Within transition-state theory on optB88-vdW//r²SCAN+rVV10, bis(ethylcyclopentadienyl)ruthenium adsorbed on a full inhibitor layer of (diethylamino)trimethylsilane (bound by SiMe3(NEt2) + H* → SiC3H9* + C4H11N; 0.7 per nm²) on methyl-functionalized amorphous SiO<sub>2</sub> (model of SiOCH) with 2.8 Si-CH<sub>3</sub>/nm² and 1.4 OH/nm² (surface cell area 1.45 nm², p = 10 Pa) (remark: not checked against measurements; one patch of a glass that a learned potential made; the slab may have a lower form; with estimated vibrations) is found to have a log10(equilibrium coverage) of the molecularly adsorbed species at 250 °C, as a fraction of sites and with reactions neglected of -4.8.
Within transition-state theory on r²SCAN+rVV10, tricarbonyl(cycloheptatriene)molybdenum adsorbed on Cu<sub>2</sub>O(100) with 5.6 bridging OH/nm² (model of native copper oxide) (surface cell area 1.43 nm², p = 10 Pa) (remark: not checked against measurements) is found to have a log10(equilibrium coverage) of the molecularly adsorbed species at 250 °C, as a fraction of sites and with reactions neglected of -5.5.